Calculated properties

Compound, Space group, Functional, Single-crystal elastic constant C44 [GPa], Poisson's ratio (Hill), Longitudinal wave velocity of the polycrystalline aggregate [km/s], Polycrystalline transverse sound velocity [km/s], Debye temperature from elastic constants [K]
MgBeZn2Te4, #156, MACE-MPA-0 (machine-learned potential), 15.80, 0.314, 3.900, 2.032, 219.6